1. PbCrO4 in P21/c: HSEsol isotropic shear modulus 21.5 GPa, isotropic Young's modulus 55.7 GPa, isotropic Poisson's ratio 0.293, elastic constant C11 106 GPa, elastic constant C12 16.7 GPa, elastic constant C13 29.5 GPa